First-principles data

formula & symmetry & case & functional & remark & substitution energy E$_{sub}$ [eV] \\
\hline
YbRh$_2$Si$_2$ & I4/mmm & palladium dopant on a rhodium site, 1 out of 10 & r2SCAN+rVV10 & - & 0.71 \\
MgTi$_3$Co$_4$ & R-3m & palladium dopant on a cobalt site (next to 6 Co, 1 Mg and 7 Ti), 1 out of 16 & N12 & doubtful: it includes the strain energy of another functional's geometry & 0.14 \\
La$_5$Co$_2$Te & Fmmm & selenium dopant on a tellurium site, 1 out of 4 & r2SCAN & - & -0.35 \\
LaCu4Ga6 & P-6m2 & Pb substituting for Ga (12-fold site), 1 in 18 & r2SCAN & - & 1.30 \\